r²SCAN with HSE06 band edges run on scheelite lanthanum niobate, native Nb interstitial (remark: further charges may be stable) finished: (+/0) level relative to the valence band maximum = 4.44 eV, donor ionization energy (+/0) = 1.34 eV, acceptor ionization energy (0/-) = 4.76 eV, (0/-) level's depth below the conduction band minimum = 1.02 eV
DD-RSH-CAM run on C10Cl8 (octachloronaphthalene) (space group No. 14), C monovacancy, site multiplicity 4, Wyckoff letter e, coordinates 0.34 0.06 0.3 finished: acceptor ionization energy (0/-) = 1.97 eV, (0/-) level's depth below the conduction band minimum = 2.13 eV
hybrid DFT (HSE06) run on Y2(CO3)3 (yttrium carbonate) (space group No. 199), native O interstitial finished: acceptor ionization energy (0/-) = 3.95 eV, (0/-) level's depth below the conduction band minimum = 3.78 eV
hybrid DFT (HSE06) run on K2Si2O5 (potassium disilicate) (space group No. 9), B atom occupying a Si lattice site, site 4a: 0.34 0.48 0.64 (remark: further charges may be stable) finished: (+/0) level relative to the valence band maximum = 0.53 eV, donor ionization energy (+/0) = 5.63 eV
DD-RSH-CAM run on Sc6MoO12 (space group No. 148), native Sc interstitial (remark: further charges may be stable) finished: (2+/+) level relative to the valence band maximum = 3.35 eV, (2+/+) level's depth below the conduction band minimum = 1.30 eV
r²SCAN with HSE06 band edges run on BaPd(PO4)2 (space group No. 12), native Pd interstitial (remark: further charges may be stable) finished: (+/0) level relative to the valence band maximum = 1.96 eV, donor ionization energy (+/0) = 0.64 eV
r²SCAN with HSE06 band edges run on fergusonite LuNbO4 (space group C2/c), W on Nb's site finished: (+/0) level relative to the valence band maximum = 4.01 eV, donor ionization energy (+/0) = 1.21 eV, acceptor ionization energy (0/-) = 4.74 eV, (0/-) level's depth below the conduction band minimum = 0.49 eV
hybrid DFT (HSE06) run on In2AlN3 (space group Cmc21), In vacancy finished: (3+/2+) level relative to the valence band maximum = 1.03 eV, (3+/2+) level's depth below the conduction band minimum = 1.03 eV
r²SCAN+rVV10 with HSE06 band edges run on NaSmSe2 (space group No. 166), native Sm interstitial (remark: further charges may be stable; 4f levels left out) finished: (3+/2+) level relative to the valence band maximum = 1.97 eV, (3+/2+) level's depth below the conduction band minimum = 0.57 eV
DD-RSH-CAM run on LaCuSe2 (space group No. 14), H interstitial defect finished: (+/-) level relative to the valence band maximum = 1.03 eV, (+/-) level's depth below the conduction band minimum = 0.88 eV
hybrid DFT (HSE06) run on TmPtSb (space group No. 216), N atom occupying a Sb lattice site (remark: 4f levels left out) finished: (-/2-) level relative to the valence band maximum = 0.45 eV, (-/2-) level's depth below the conduction band minimum = 0.17 eV
r²SCAN with HSE06 band edges run on Ba5Ta4O15 (space group No. 164), vanadium atom occupying a Ta lattice site, on the 2c site with fractional coordinates (0, 0, 0.31) finished: (3+/2+) level relative to the valence band maximum = 0.83 eV
hybrid DFT (HSE06) run on Cd2GeSiAs4 (space group No. 82), As monovacancy (remark: further charges may be stable) finished: (+/-) level relative to the valence band maximum = 0.36 eV, (+/-) level's depth below the conduction band minimum = 0.65 eV
r²SCAN with HSE06 band edges run on ZnO (zinc oxide), F atom occupying an O lattice site (remark: further charges may be stable) finished: (+/0) level relative to the valence band maximum = 2.49 eV
hybrid DFT (HSE06) run on Cu2HgSnS4 (space group No. 121), Mn atom occupying a Sn lattice site finished: (-/2-) level relative to the valence band maximum = 0.50 eV, (-/2-) level's depth below the conduction band minimum = 0.19 eV
hybrid DFT (HSE06) run on rhombohedral lanthanum aluminate (space group No. 167), F atom occupying an O lattice site next to an Al monovacancy (remark: the host may rearrange around F_O–v_Al(+2); the host may rearrange around F_O–v_Al(+1); a level of F_O–v_Al may be missing) finished: (2+/+) level relative to the valence band maximum = 0.55 eV, (2+/+) level's depth below the conduction band minimum = 4.92 eV